Simulation summary

| Compound | Symmetry | Case | Method | Result |
|---|---|---|---|---|
| Ir | Fm-3m, cubic | Cl adatom on the (111) surface, Cl in a mid-terrace hcp site on unreconstructed vicinal (332), coordinated to 3 terrace Ir, close-packed B-type steps (triangular microfacet), terrace width 12.5 Å, one Cl per 8.1 Å of step | GGA-PBEsol | height h above the ideal (unrelaxed) terrace 1.86 angstrom; shortest chlorine-iridium distance 2.46 angstrom |
| Cu | Fm-3m | solute Ge on the (111) surface, unreconstructed, with the B step (close-packed, with a triangular microfacet), on the vicinal (332) surface with terraces 11.7 Å wide, one Ge per 7.6 Å of step, with Ge as an adatom on the terrace, in an hcp hollow | GGA-PBEsol | height h above the ideal (unrelaxed) terrace 1.79 angstrom; shortest germanium-copper distance 2.36 angstrom |